First-principles data

NS₄Sc₅ in I4/m, #87 by r2SCAN → energy of formation -2.06 eV per atom
AlBaZn in Cmcm, #63 by r²SCAN+rVV10 → energy of formation -0.23 eV per atom
K3Ce2PaTe6 in C2/m by r²SCAN+rVV10 → energy of formation -1.49 eV per atom
Nb₂PtTi in Ama2, #40 by r2SCAN → energy of formation -0.58 eV per atom
AgBa₂IrO₆ in Fm-3m, #225 by r2SCAN → energy of formation -1.66 eV per atom
Bi₂Y₆Zn in P-62m, #189 by r²SCAN+rVV10 → energy of formation -0.64 eV per atom
La2Au3Al in Pmm2 by r2SCAN → energy of formation -0.87 eV per atom
AlCa₈Ga₂ in C2/m, #12 by r2SCAN → energy of formation -0.29 eV per atom
Al₄Au₃Ca₂Ni in P-4m2, #115 by r2SCAN → energy of formation -0.62 eV per atom
As₂Ba₃ in I-42d, #122 by r²SCAN+rVV10 → energy of formation -1.35 eV per atom
Na8AuHg2 in C2/m by r2SCAN → energy of formation -0.18 eV per atom
Y2Ru3Ge5 in Ibam by r2SCAN → energy of formation -0.68 eV per atom